Crystal, Symmetry, System, Functional, Remark, "Uniaxial stress, positive in tension [GPa]"
InAl5, P2/m, +2.4% uniaxial strain along [001], DFT (PBE), -, 2.822
In2Ga2Sb3P, R3m, +1.5% uniaxial strain along [11-20], DFT (PBE), -, 0.644
GeSi5N8, Pm, +2% uniaxial strain along [010], DFT (PBE), -, 8.790
La4AgHgCu2Sb8, I-42m, uniaxially strained by -2% along [001], DFT (PBE), -, -1.209
Sr2HfTiO6, Amm2, "[010] axis strained by -4.5%, remaining dimensions unchanged", DFT (PBEsol), -, -14.64
BaSrBi6, P4/mmm, -1% uniaxial strain along [100], DFT (PBEsol), -, -0.227
CdZn3Se3Te, Cm, uniaxially strained by -3.6% along [010], DFT (PBE), -, -2.267
GeSi2N4, Pm, "[010] axis strained by +1.5%, remaining dimensions unchanged", DFT (PBE), -, 6.812
YGa2, P6/mmm, "+3% uniaxial strain along [0001], other dimensions held", DFT (r2SCAN), doubtful: two programs disagree under PBEsol, 3.829
Cu4OS, P-43m, uniaxially strained by +1% along [111], DFT (PBE), doubtful, -0.088
Fe4Co3Ni, Cmmm, uniaxially strained by -0.75% along [010], SevenNet-0 (machine-learned potential), doubtful: it relaxed to a cell whose proportions differ from the given one's by over 8%, 0.151
Ge5Si3, Cm, +4.5% uniaxial strain along [100], DFT (PBEsol), -, 6.317
NiCuAl2, Imm2, "[001] axis strained by +1%, remaining dimensions unchanged", DFT (PBEsol), doubtful, 1.949
CuIn2Sn2, C2/c, -4.5% uniaxial strain along [010], DFT (PBEsol), doubtful, -1.392
W3MoO12, P4/mmm, uniaxially strained by -3% along [100], DFT (PBEsol), -, -21.80
β-trisilicon tetranitride, -, "[11-20] axis strained by +4.5%, remaining dimensions unchanged", DFT (PBE), -, 17.29
MgPd3, Cmmm, "[001] axis strained by -3.6%, remaining dimensions unchanged", DFT (PBE), -, -7.427
SnGe4SiN8, Pm, "[100] axis strained by -2.4%, remaining dimensions unchanged", DFT (PBEsol), -, -5.068
CuHfN2, P3m1, uniaxially strained by -3% along [0001], DFT (LDA), doubtful, -9.545
C15 ZrZn2, Fd-3m, uniaxially strained by -1% along [001], DFT (PBEsol), doubtful, -1.712
PbCaSb4O12, P-31m, "[1-100] axis strained by +2%, remaining dimensions unchanged", DFT (PBEsol), -, 4.565
CuGaSe2, P4/mmm, +1.5% uniaxial strain along [001], DFT (PBEsol), doubtful, 2.244
α-CsSnI3, Pm-3m, -2% uniaxial strain along [001], DFT (r2SCAN), -, -0.911
wurtzite ZnTe, P63mc, -1% uniaxial strain along [0001], DFT (PBEsol), doubtful, -1.033